Task: estimate the DFT (r2SCAN) result for the (110) surface plane of orthorhombic Mg₂LaPd (space group Cmcm) (t_film = 11.9 Å).
Answer: average nearest-neighbor distance ⟨dNN⟩ 2.782 Å, slab thickness between the outermost nuclei 10.79 Å and minimum distance between any two atoms 2.687 Å

Q: What does DFT (r2SCAN) give for a neutral H interstitial (Hᵢ) in orthorhombic V₄C₃ (space group Cmmm) (cell size N_atoms = 28)?
A: The electronic DOS in a window of about ±0.4 eV centered on the Fermi energy is 0.552 states/eV per atom.

Q: What does vdW-DF-cx give for the (010) surface plane of monoclinic SnGe₅ (space group P2₁/m) (4.1 Å thick hydrogen-passivated film) (remark: doubtful: it includes the strain energy of another functional's geometry)?
A: The surface energy γ relative to the bulk crystal and gas-phase H₂ is 0.360 J/m^2.

Q: What does DFT-LDA give for the (110) surface plane of tetragonal Ti₂TaIr (space group P4/mmm) (t_film = 4.4 Å)?
A: The electronic DOS in a window of about ±0.2 eV centered on the Fermi energy is 1.134 states/eV per atom.

Task: estimate the hybrid DFT (HSE06) result for tetragonal Co₅Ga₄Ge (space group P4/mmm) (remark: doubtful: it includes the strain energy of another functional's geometry).
Answer: E_form -0.1 eV per atom

Task: estimate the hybrid DFT (HSE06) result for the (110) surface of Bi2Pd (space group Fm-3m) (11.9 Å film).
Answer: WF 4.2 eV

Task: estimate the DFT (r2SCAN) result for cubic Ti₃In (space group Fm-3m).
Answer: lattice constant a 6.637 Å

Q: What does PBEsol+DMFT give for a neutral Pt-on-Ti antisite defect (Pt_Ti) (13-fold site) in monoclinic Ti₃Pt₄Si₄ (space group C2/m) (cell size N_atoms = 33)?
A: The maximum dynamically screened moment of a d shell in the paramagnetic state is 0.474 μB and the largest unscreened (instantaneous) d-shell local moment is 1.704 μB.

Task: estimate the hybrid DFT (HSE06) result for monoclinic NbW₃Co₂Ni₂Ge₄ (space group Pm).
Answer: E_form 0.0 eV per atom

Q: What does DD-PBE0 give for a neutral O vacancy (next to 1 As and 2 Co) in CoAsO4 (space group Pnc2) (48-atom cell)?
A: The calculated largest spacing between adjacent energy levels near the Fermi level is 1.969 eV and the calculated E_gap (HOMO-LUMO) is 1.969 eV.

Q: What does TM give for D019 WCo₃ (space group P6₃/mmc)?
A: The electronic DOS in a window of about ±0.4 eV centered on the Fermi energy is 0.729 states/eV per atom, the electron spin polarization in an energy window around EF is -2.91 % and the largest single-site spin moment (m_max) is 0.398 μB.

Q: What does HISS give for the (100) surface plane of tetragonal ordered Mg₀.₆Hg₀.₄Se (space group I-4m2) (t_film = 8.5 Å)?
A: The calculated direct band gap is 2.260 eV.

Q: What does DFT (PBEsol) give for a sheet of BaBi2O4 (space group R-3m) (2 layers)?
A: The electron affinity χ is 2.1 eV.

Q: What does DFT (PBEsol) give for a neutral vacancy on the Cu sublattice (V_Cu) in triclinic KCu₂BiCl₆ (space group P-1) (vs. pure elements, 30 atoms/cell) (remark: doubtful: it relaxed to a cell whose proportions differ from the given one's by over 8%)?
A: The formation energy is 0.2 eV.

Q: What does DFT (PBEsol) give for monoclinic Mo₁₅Si₂Sb₁₀ (space group Cm) (middle impurity pair)?
A: The electronic DOS in a window of about ±0.4 eV centered on the Fermi energy is 0.572 states/eV per atom and the pair interaction energy (negative = attractive) is -0.067 eV.

Q: What does DFT (r2SCAN) give for a Pb substitutional on Sb (Pb_Sb) in hexagonal Ti₄AuSbN₂ (space group P-6m2) (substitution level 1/4)?
A: The electronic DOS in a window of about ±0.4 eV centered on the Fermi energy is 0.672 states/eV per atom.

Q: What does DFT (r2SCAN) give for a Pb substitutional on In (Pb_In) in triclinic H₂InAsO₅ (space group P-1) (substitution level 1/4)?
A: The calculated largest spacing between adjacent energy levels near the Fermi level is 1.944 eV and the calculated E_gap (HOMO-LUMO) is 0.000 eV.

Task: estimate the HSEsol result for the (010) surface plane of orthorhombic Y₃Sc₂InN₆ (space group Cmmm) (t_film = 7.1 Å).
Answer: calculated direct band gap 2.160 eV

Q: What does SevenNet-0 (machine-learned potential) give for neutral interstitial Al (Alᵢ) in tetragonal In₂GaAl₃Sb₆ (space group P-4m2) (vs. pure elements, 24 atoms/cell)?
A: The formation energy is 1.4 eV.

Q: What does PET-OMAD-S+D3(BJ) (machine-learned potential) give for the (100) surface plane of tetragonal ordered GaP₀.₈Sb₀.₂ (space group I-4) (t_film = 13.2 Å)?
A: The surface formation energy is 1.3 J/m^2.

Q: What does hybrid DFT (HSE06) give for triclinic Sb₄O₇ (space group P-1)?
A: The lowest photon energy hν with α ≥ 10 μm⁻¹ is 4.167 eV, the reflectance R at λ = 589 nm is 14.32 %, the refractive index n (λ = 589 nm) is 2.218, the absorption index k at 589 nm is 0.000, the refractive index n (λ = 193 nm) is 2.357 and the absorption index k at 193 nm is 1.176.

Q: What does DFT (PBEsol) give for a neutral Sn vacancy in Ti2Ir2Sn (space group P4/mbm) (30-atom cell)?
A: The electronic DOS in a window of about ±0.4 eV centered on the Fermi energy is 0.570 states/eV per atom.

Task: estimate the DFT-LDA result for a Bi substitutional on Te (Bi_Te) in monoclinic ordered HfSe₁.₅Te₀.₅ (space group C2/m) (substitution level 1/4).
Answer: electronic DOS in a window of about ±0.4 eV centered on the Fermi energy 0.257 states/eV per atom

Q: What does DFT (r2SCAN) give for the (001) surface plane of monoclinic MgPd₂Ag₆ (space group C2/m) (t_film = 6.0 Å)?
A: The WF is 4.3 eV.